DFT results

Task: estimate the DFT (PBEsol) result for AuPdIn8 (C222).
Answer: lowest optical phonon frequency at Γ (imaginary shown as negative) 31.75 cm^-1